| crystal | symmetry | functional | result |
|---|---|---|---|
| SrNb6Sn6 | P6/mmm | r2SCAN | Nb quadrupolar coupling constant C<sub>Q</sub> (absolute value) 82.1 MHz; highest NQR transition frequency for Nb 12.8 MHz |
| Ag6Zn2In | C2/c | r2SCAN | In quadrupolar coupling constant C<sub>Q</sub> (absolute value) 49.6 MHz; highest NQR transition frequency for In 8.04 MHz |
| C<sub>7</sub>H<sub>11</sub>ClCuN<sub>2</sub>O | #2 | r2SCAN+rVV10 | O quadrupolar coupling constant C<sub>Q</sub> (absolute value) 9.12 MHz; highest NQR transition frequency for O 2.51 MHz; principal EFG component V<sub>zz</sub> at the Cl site 13.6 ×10²¹ V/m²; chlorine electric field gradient (EFG) asymmetry parameter 0.21; Cl quadrupolar coupling constant C<sub>Q</sub> (absolute value) 26.8 MHz; highest NQR transition frequency for Cl 13.5 MHz |
| K2Pu2VS6 | C2/m | r2SCAN+rVV10 | V quadrupolar coupling constant C<sub>Q</sub> (absolute value) 2.42 MHz; highest NQR transition frequency for V 0.494 MHz |
| Ba<sub>2</sub>PrRuO<sub>6</sub> | #225 | r2SCAN | Ru quadrupolar coupling constant C<sub>Q</sub> (absolute value) 0.320 MHz; highest NQR transition frequency for Ru 0.096 MHz; principal EFG component V<sub>zz</sub> at the O site 4.32 ×10²¹ V/m²; oxygen electric field gradient (EFG) asymmetry parameter 0.04; O quadrupolar coupling constant C<sub>Q</sub> (absolute value) 2.68 MHz; highest NQR transition frequency for O 0.803 MHz |
| Ti2Co5GaB2 | P4/mbm | r2SCAN | Ga quadrupolar coupling constant C<sub>Q</sub> (absolute value) 12.7 MHz; highest NQR transition frequency for Ga 6.34 MHz; principal EFG component V<sub>zz</sub> at the B site -0.28 ×10²¹ V/m²; boron electric field gradient (EFG) asymmetry parameter 0.70; B quadrupolar coupling constant C<sub>Q</sub> (absolute value) 0.271 MHz; highest NQR transition frequency for B 0.146 MHz |
| C16H4N2S2F6 | P-1 | r2SCAN+rVV10 | S quadrupolar coupling constant C<sub>Q</sub> (absolute value) 27.5 MHz; highest NQR transition frequency for S 14.9 MHz |
| Sr3Au4Zn2In2 | P-3m1 | r2SCAN | In quadrupolar coupling constant C<sub>Q</sub> (absolute value) 13.8 MHz; highest NQR transition frequency for In 2.31 MHz |
| Au6AlGe2 | C2/m | r2SCAN | Ge quadrupolar coupling constant C<sub>Q</sub> (absolute value) 27.9 MHz; highest NQR transition frequency for Ge 4.36 MHz |
| Mn<sub>2</sub>BrCl<sub>4</sub> | #43 | r2SCAN+U+rVV10 | Br quadrupolar coupling constant C<sub>Q</sub> (absolute value) 220 MHz; highest NQR transition frequency for Br 115 MHz |
| Zr<sub>2</sub>Co<sub>15</sub>Ni<sub>2</sub> | #166 | r2SCAN | Ni quadrupolar coupling constant C<sub>Q</sub> (absolute value) 3.89 MHz; highest NQR transition frequency for Ni 1.95 MHz |
| SrTiGe3 | P63/mmc | r2SCAN | Ti quadrupolar coupling constant C<sub>Q</sub> (absolute value) 10.7 MHz; highest NQR transition frequency for Ti 2.30 MHz; principal EFG component V<sub>zz</sub> at the Ge site -3.68 ×10²¹ V/m²; germanium electric field gradient (EFG) asymmetry parameter 0.75; Ge quadrupolar coupling constant C<sub>Q</sub> (absolute value) 17.4 MHz; highest NQR transition frequency for Ge 2.77 MHz |
| HoICl<sub>2</sub> | #12 | r2SCAN+rVV10 | Cl quadrupolar coupling constant C<sub>Q</sub> (absolute value) 7.66 MHz; highest NQR transition frequency for Cl 4.03 MHz |
| MgVZn<sub>6</sub> | #123 | r2SCAN | V quadrupolar coupling constant C<sub>Q</sub> (absolute value) 2.71 MHz; highest NQR transition frequency for V 0.522 MHz |
| Sc<sub>6</sub>GaAs<sub>2</sub>S<sub>3</sub> | #12 | r2SCAN | As quadrupolar coupling constant C<sub>Q</sub> (absolute value) 5.39 MHz; highest NQR transition frequency for As 2.93 MHz |
| NbNiPd | #59 | r2SCAN | Ni quadrupolar coupling constant C<sub>Q</sub> (absolute value) 9.00 MHz; highest NQR transition frequency for Ni 4.79 MHz; principal EFG component V<sub>zz</sub> at the Pd site 7.15 ×10²¹ V/m²; palladium electric field gradient (EFG) asymmetry parameter 0.13; Pd quadrupolar coupling constant C<sub>Q</sub> (absolute value) 114 MHz; highest NQR transition frequency for Pd 34.1 MHz |
| Zr<sub>8</sub>C<sub>4</sub>ON<sub>3</sub> | #166 | r2SCAN | N quadrupolar coupling constant C<sub>Q</sub> (absolute value) 0.279 MHz; highest NQR transition frequency for N 0.257 MHz |
| La<sub>2</sub>MgRh<sub>2</sub> | #127 | r2SCAN | Mg quadrupolar coupling constant C<sub>Q</sub> (absolute value) 7.88 MHz; highest NQR transition frequency for Mg 2.36 MHz; principal EFG component V<sub>zz</sub> at the Rh site 6.55 ×10²¹ V/m²; rhodium electric field gradient (EFG) asymmetry parameter 0.81 |
| ZrNiPt<sub>6</sub> | #12 | r2SCAN | Ni quadrupolar coupling constant C<sub>Q</sub> (absolute value) 25.7 MHz; highest NQR transition frequency for Ni 12.9 MHz |
| La<sub>2</sub>Pt<sub>3</sub>InGa<sub>4</sub> | #115 | r2SCAN | In quadrupolar coupling constant C<sub>Q</sub> (absolute value) 162 MHz; highest NQR transition frequency for In 27.1 MHz |
| CaTiSeO<sub>6</sub> | #163 | r2SCAN | Ti quadrupolar coupling constant C<sub>Q</sub> (absolute value) 19.4 MHz; highest NQR transition frequency for Ti 4.16 MHz; principal EFG component V<sub>zz</sub> at the Se site -0.21 ×10²¹ V/m²; selenium electric field gradient (EFG) asymmetry parameter 0.00; principal EFG component V<sub>zz</sub> at the O site 13.0 ×10²¹ V/m²; oxygen electric field gradient (EFG) asymmetry parameter 0.21 |
| CaPd2In5 | Immm | r2SCAN | Pd quadrupolar coupling constant C<sub>Q</sub> (absolute value) 30.4 MHz; highest NQR transition frequency for Pd 8.77 MHz |
| Mn<sub>2</sub>NiPd<sub>6</sub> | #69 | r2SCAN | Ni quadrupolar coupling constant C<sub>Q</sub> (absolute value) 28.7 MHz; highest NQR transition frequency for Ni 14.4 MHz |
| HfIrPd<sub>2</sub> | #123 | r2SCAN | Pd quadrupolar coupling constant C<sub>Q</sub> (absolute value) 87.2 MHz; highest NQR transition frequency for Pd 26.1 MHz |
| SrCa2MgAu4 | R-3m | r2SCAN | Ca quadrupolar coupling constant C<sub>Q</sub> (absolute value) 2.40 MHz; highest NQR transition frequency for Ca 0.515 MHz; principal EFG component V<sub>zz</sub> at the Mg site -0.59 ×10²¹ V/m²; magnesium electric field gradient (EFG) asymmetry parameter 0.00; Mg quadrupolar coupling constant C<sub>Q</sub> (absolute value) 2.84 MHz; highest NQR transition frequency for Mg 0.853 MHz |
| Sc<sub>2</sub>VAuN | #123 | r2SCAN | V quadrupolar coupling constant C<sub>Q</sub> (absolute value) 12.3 MHz; highest NQR transition frequency for V 2.64 MHz; principal EFG component V<sub>zz</sub> at the N site -1.78 ×10²¹ V/m²; nitrogen electric field gradient (EFG) asymmetry parameter 0.09; N quadrupolar coupling constant C<sub>Q</sub> (absolute value) 0.880 MHz; highest NQR transition frequency for N 0.679 MHz |
| La<sub>3</sub>Pd<sub>2</sub>AgIn<sub>3</sub> | #189 | r2SCAN | In quadrupolar coupling constant C<sub>Q</sub> (absolute value) 156 MHz; highest NQR transition frequency for In 25.8 MHz |
| chalcopyrite-ordered InGaAs<sub>2</sub> | - | r2SCAN+rVV10 | Ga quadrupolar coupling constant C<sub>Q</sub> (absolute value) 2.30 MHz; highest NQR transition frequency for Ga 1.15 MHz; principal EFG component V<sub>zz</sub> at the As site -0.78 ×10²¹ V/m²; arsenic electric field gradient (EFG) asymmetry parameter 0.14; As quadrupolar coupling constant C<sub>Q</sub> (absolute value) 5.87 MHz; highest NQR transition frequency for As 2.94 MHz |
| CoAlCr<sub>4</sub>S<sub>8</sub> | #216 | r2SCAN | Al quadrupolar coupling constant C<sub>Q</sub> (absolute value) 0.810 MHz; highest NQR transition frequency for Al 0.243 MHz; principal EFG component V<sub>zz</sub> at the Cr site -0.71 ×10²¹ V/m²; chromium electric field gradient (EFG) asymmetry parameter 0.01; Cr quadrupolar coupling constant C<sub>Q</sub> (absolute value) 2.59 MHz; highest NQR transition frequency for Cr 1.30 MHz |
| CdSnSbAs | #24 | r2SCAN+rVV10 | Sb quadrupolar coupling constant C<sub>Q</sub> (absolute value) 323 MHz; highest NQR transition frequency for Sb 89.3 MHz; principal EFG component V<sub>zz</sub> at the As site -15.3 ×10²¹ V/m²; arsenic electric field gradient (EFG) asymmetry parameter 0.63; As quadrupolar coupling constant C<sub>Q</sub> (absolute value) 115 MHz; highest NQR transition frequency for As 61.1 MHz |
| Cr<sub>2</sub>HfS<sub>4</sub> | #12 | r2SCAN | Hf quadrupolar coupling constant C<sub>Q</sub> (absolute value) 746 MHz; highest NQR transition frequency for Hf 157 MHz |
| La<sub>2</sub>Pd<sub>4</sub>InGe<sub>3</sub> | #115 | r2SCAN | In quadrupolar coupling constant C<sub>Q</sub> (absolute value) 203 MHz; highest NQR transition frequency for In 33.8 MHz |